Computed values

Co2NiPd8 in C2/m by r²SCAN => Vzz at the Co nucleus 3.65 ×10²¹ V/m², ηQ(Co) 0.92, absolute value of the nuclear quadrupole coupling constant of cobalt 37.1 MHz, highest Co NQR frequency 7.23 MHz, Vzz at the Ni nucleus 2.49 ×10²¹ V/m², ηQ(Ni) 0.26
RbAuSeS2 in C2/c by r2SCAN+rVV10 => Vzz at the Au nucleus -54.7 ×10²¹ V/m², ηQ(Au) 0.05
TiTaAuC in R3m by r²SCAN => Vzz at the C nucleus 0.22 ×10²¹ V/m²
Ca5Zn2Ga in I4/mcm by r²SCAN => Vzz at the Zn nucleus -2.28 ×10²¹ V/m², ηQ(Zn) 0.83, absolute value of the nuclear quadrupole coupling constant of zinc 6.74 MHz, highest Zn NQR frequency 1.83 MHz
La2AuGa3Al4 in P-4m2 by r²SCAN => Vzz at the Au nucleus -21.2 ×10²¹ V/m², ηQ(Au) 0.00
AgBiGeTe3 in P21/m by r2SCAN+rVV10 => Vzz at the Ge nucleus -1.09 ×10²¹ V/m², ηQ(Ge) 0.13, absolute value of the nuclear quadrupole coupling constant of germanium 5.16 MHz, highest Ge NQR frequency 0.860 MHz
Cr4Rh3Ir2 in C2/m by r²SCAN => Vzz at the Ir nucleus 6.44 ×10²¹ V/m², ηQ(Ir) 0.26, absolute value of the nuclear quadrupole coupling constant of iridium 127 MHz, highest Ir NQR frequency 64.2 MHz
Ca5In in C2/m by r²SCAN => Vzz at the In nucleus 5.01 ×10²¹ V/m², ηQ(In) 0.70, absolute value of the nuclear quadrupole coupling constant of indium 93.6 MHz, highest In NQR frequency 15.0 MHz
Lu4Ir7Ge6 in Im-3m by r²SCAN => Vzz at the Ge nucleus -0.09 ×10²¹ V/m²
Y3Mg3PdPtCu in P-6 by r²SCAN => Vzz at the Pt nucleus 24.1 ×10²¹ V/m², ηQ(Pt) 0.00
Sc2IrZn in P4/mmm by r²SCAN => Vzz at the Ir nucleus -6.92 ×10²¹ V/m², ηQ(Ir) 0.00
Sr2IrGe in Amm2 by r²SCAN => Vzz at the Ir nucleus -16.7 ×10²¹ V/m², ηQ(Ir) 0.31, absolute value of the nuclear quadrupole coupling constant of iridium 330 MHz, highest Ir NQR frequency 168 MHz
Ta5Nb5Ir2 in C2/m by r²SCAN => Vzz at the Ir nucleus -12.7 ×10²¹ V/m², ηQ(Ir) 0.22, absolute value of the nuclear quadrupole coupling constant of iridium 251 MHz, highest Ir NQR frequency 126 MHz
MgIrIn in Pmmm by r²SCAN => Vzz at the Ir nucleus -18.2 ×10²¹ V/m², ηQ(Ir) 0.75
Ag6MoF12 in R-3 by r²SCAN => Vzz at the Ag nucleus -5.55 ×10²¹ V/m², ηQ(Ag) 0.88, Vzz at the Mo nucleus -9.69 ×10²¹ V/m², ηQ(Mo) 0.00, absolute value of the nuclear quadrupole coupling constant of molybdenum 5.15 MHz, highest Mo NQR frequency 1.55 MHz
C5H6Cl2HgI2N2 in P-1 by r2SCAN+rVV10 => Vzz at the Hg nucleus -53.9 ×10²¹ V/m², ηQ(Hg) 0.93, absolute value of the nuclear quadrupole coupling constant of mercury 504 MHz, highest Hg NQR frequency 286 MHz